Simulation summary

With DFT (LDA), we obtain for CuAg$_{3}$Al$_{4}$O$_{8}$ (space group R$\bar{3}$m, #166) (remark: doubtful: it includes the strain energy of another functional's geometry) an energy of mixing from CuAlO2 and AgAlO2 in the R-3m structure of 9.655 meV/atom.